First-principles data

| Formula | System | Functional | Remark | Electric quadrupole interaction constant C_Q(⁶⁷Zn) [MHz] |
|---|---|---|---|---|
| amorphous InGaZnO4 (cooled at 3 K/ps) | Zn atom (bonded to 4 O at 1.91 to 2.04 Å), defect-free, quenched sample 2 | LAK on r²SCAN geometries | such values missed their lab check; a learned potential made the glass | 18.9 |